Compound	Symmetry	System	Method	Remark	Relative energy vs. I-42d ordering [meV per atom]
CuAsN2	Fdd2	I-4 order	rev-vdW-DF2	doubtful: it includes the strain energy of another functional's geometry	-0.020